Simulation summary

r2SCAN+rVV10 predicts that Sc₂SnF₈ (space group #129) has a D_calc of 3.16 g/cm³ and an E_coh per atom of 5.47 eV atom⁻¹.